Calculated properties

crystal & symmetry & case & functional & remark & result \\
\hline
threefold-coordinated Si atom bonded to two Si and one O, close to the Al2O3/Si(001) interface & - & 0.6 Å into the Si from interface 1, the upper (001) face of Si against Al2O3, total charge 0, reaction: Si-H + HF → Si-F + H2 & RPBE & one path at one site in one model; not checked against measurements & initial-state energy EIS referenced to the isolated neutral passivated dangling bond and HF(g) 0.08 eV; TS energy vs. isolated neutral passivated site + HF(g) 1.49 eV; energy of the reaction end point, taking the isolated charge-neutral passivated site plus HF(g) as zero 0.25 eV; energy of the separated products relative to the separated reactants -0.84 eV \\
ring-C6 adsorbed on Al-terminated RuAl(100) & - & ring-C6: a ring of bare carbon atoms & RPBE//rev-vdW-DF2 & the same calculation in rev-vdW-DF2 missed its lab check & formation energy (reference species: CH4(g), H2(g)) 14.61 eV \\
complexation reaction [WO4]²⁻ + C6H6O2 = [WO3(C6H4O2)(H2O)]²⁻ in water & - & ligand, in any protonation state: catecholate & r2SCAN-D4/SMD//B3LYP-D4 with no outer waters & not checked against measurements, and ωB97M-V/SMD's mean absolute error on binding constants is 8.1 log units & base-10 logarithm of the equilibrium constant at 25 °C 3.6 \\
nonpolar orthorhombic Pbcn polymorph of HfO2 in which Gd occupies 3.12% of the metal positions and F occupies 1.56% of the anion positions & - & zero external stress, random alloy modelled by one Hf31GdO63F SQS & r2SCAN+rVV10 & not checked against measurements & total energy difference with respect to the polar Pca2_1 polymorph 71.5 meV per formula unit \\
Mo((CH3)3CN)2(N(CH3)2)2 adsorbed on Mo/N-terminated β-Mo2N(001) & - & - & RPBE//rev-vdW-DF2 & the same calculation in rev-vdW-DF2 missed its lab check & energy of adsorption (negative = exothermic) -0.86 eV; ΔE_form (ref. Mo(s), CH4(g), NH3(g), H2(g)) 12.12 eV \\
3C-SiC & F-43m & interstitial Ag (Ag_i) diffusion, path: the lowest for long-range travel, charge +1 & r2SCAN & not checked against measurements & migration barrier 1.03 eV \\
polar orthorhombic (Pca21) ZrO2 with Sr on 3.12% of the cation sites and compensating vacancies on 1.56% of the O sites & - & Zr31SrO63 SQS (one configuration), (111) film strained biaxially by -1%, collective polarization reversal, anions crossing the cation planes, Pbcm-mediated & r2SCAN+rVV10 & - & anion switching displacement relative to the cations (mean) 0.673 Å; effective charge of an anion over its travel -2.01 e \\
(10-14) CoCl2 surface & - & reaction Co(NH3)* + NH3(g) → Co(NH3)2* at a top Co atom (originally bonded to 5 Cl), A = 1.49 nm² per surface cell & RPBE//r2SCAN+rVV10 & not checked against measurements & reaction energy of the ligand's uptake -0.34 eV \\
atomic Ni adsorbed on Al/Ni-terminated NiAl(110) precovered with 6.4 O per nm² & - & lateral cell area: 0.94 nm² & RPBE//rev-vdW-DF2 & the same calculation in rev-vdW-DF2 missed its lab check on clean surfaces; the search may have missed a lower arrangement of the layer & formation energy with solid elemental Ni as reference 0.92 eV; weakening of adsorption relative to the clean surface (positive if weaker) 0.06 eV \\
a-SiOCN (11 at.% H, Si40O40N18C10H14 supercell) & - & one Xe atom, at the migration bottleneck of one glass model, inside a ring with 7 Si, 2 N and 5 O members, centred 1.79 Å from the nearest atom before gas insertion, tightest contact 2.66 Å from guest Xe to host O & r2SCAN+rVV10 & the glass is a bond-switching model & jump distance 8.9 Å; largest net atomic displacement in the glass network on barrier crossing 0.2 Å; hopping barrier for that one jump from its shallower minimum, using coarser settings 5.16 eV; migration energy Em for that individual jump from its deeper side, computed with coarser settings 5.17 eV \\
low-density a-InGaZnO4 (ρ = 4.75 g/cm³) & - & O vacancy holding two H (charge +1; as H2; the missing O was bonded to 1 Ga and 2 Zn; nearest metals Ga at 1.8 Å, Zn at 2.6 Å, Zn at 2.8 Å, In at 3.1 Å and Ga at 3.7 Å) & r2SCAN & not checked against measurements; a learned potential made the glass; the structure isn't a minimum in HSE06; this form is never the stable one in HSE06 & overall ESR hyperfine broadening from In, Ga and H nuclei (standard deviation σ) 118.4 mT; residual In, Ga and H hyperfine-induced ESR width without the dominant nucleus (SD of the full spectrum about its centre) 3.3 mT; participation ratio P of the spin distribution (~170-atom cell, whole cell = 1) 0.023 \\
CH3C(CH)OH* on Mo(110) & - & - & r2SCAN+rVV10//rev-vdW-DF2 & the same calculation in rev-vdW-DF2 missed its lab check & formation energy referenced to gas-phase CH4, H2O and H2 1.80 eV \\
the reaction CH2CNC* → CH2C* + CN* on Rh(111) & - & - & harmonic transition-state theory on r2SCAN+rVV10//rev-vdW-DF2 & the same calculation in rev-vdW-DF2 missed its lab check on barriers; the slab's lower magnetic state isn't used & log10 k_fwd (s⁻¹) at 200 °C 7.6; log10 k_fwd (s⁻¹) at 300 °C 8.7; log10 k_fwd (s⁻¹) at 400 °C 9.4; base-10 logarithm of the per-site reverse rate constant in s⁻¹ at 300 °C and unit coverages 2.5 \\
cubic Si & Fd-3m & under (111)[11-2] shear, all other stress components relaxed & r2SCAN & - & strain energy at 21% shear strain 133.0 meV per atom; strain energy at 24.5% shear strain 171.5 meV per atom; strain energy at 28% shear strain 211.9 meV per atom; strain energy at 31.5% shear strain 254.0 meV per atom; strain energy at 35% shear strain 296.4 meV per atom; strain energy at 38.5% shear strain 339.0 meV per atom \\
3C-SiC crystal (F-43m) with 1.5×10²¹ tin atoms per cubic centimeter incorporated on 3.12% of its carbon sites & - & neutral dopants arranged periodically, fixed undoped r2SCAN cell, without spin-orbit interaction & r2SCAN & not checked against measurements; the valence band edge is ill-defined & calculated mean energy of the Sn p level in the gap (above the valence band edge) 0.71 eV; calculated bottom of the Sn p level in the gap (above the valence band edge) 0.33 eV; calculated top of the Sn p level in the gap (above the valence band edge) 1.00 eV; occupied fraction of the Sn p-like level inside the energy gap 100 %; share on Sn of the Sn p level in the gap 33 % \\
Mg-doped antipolar orthorhombic Pbca HfO2 with 3.12% Mg on the cation sites and 1.56% charge-compensating O vacancies on the O sites & - & lattice-matched to the polar phase's (111) plane under +3% biaxial strain, own minimum-energy orientation, cation disorder from a single Hf31MgO63 SQS & PBEsol & not checked against measurements & energy above the polar Pca2_1 film 4.4 meV per formula unit \\